Computed values

Within DFT (r2SCAN), Sr2NiPd3Sb4 (P-4m2) is found to have a total DOS at the Fermi energy calculated with SOC of 0.46 per eV per atom.

Within hybrid DFT (HSE06), Li2UI6 (P-31m) is found to have a calculated lowest direct bandgap of 2.57 eV.

La3Te2S2 (C2/m) was studied in r²SCAN+rVV10, where its formation energy equals -2.12 eV atom⁻¹.

LaYAl (I4mm) was studied in DFT (r2SCAN), where its reflectivity for light of wavelength 450 nm equals 51 %, its reflectivity for light of wavelength 550 nm equals 57 %, its reflectivity for light of wavelength 633 nm equals 63 % and its reflectivity for light of wavelength 650 nm equals 61 %.